Computed values

* ZnCd<sub>3</sub>S<sub>2</sub>Te<sub>2</sub> (space group Pm): Stillinger-Weber (force field) B<sub>0</sub> 57 GPa
* NiCoB<sub>2</sub> (space group Amm2): SevenNet-l3i5 (machine-learned potential) B<sub>0</sub> 286 GPa